1. hydroxylated Al₂O₃(0001) of the α phase, with 15.3 bridging OH groups per nm², reaction O-H* + Y(MeCp)3 → O-Y(MeCp)2* + MeCpH (first ligand exchange), A_cell = 1.37 nm²: r2SCAN+rVV10 length of the newly formed Y–O bond in the product 2.35 Å